cubic C (carbon) (Fd-3m), substitutional nitrogen dopant adjacent to a substitutional magnesium dopant, charge state -1, C_3v symmetry
functional: RPBE at r2SCAN's lattice
⟨d(N–C)⟩ over 3 C neighbors of the defect N: 1.482 angstrom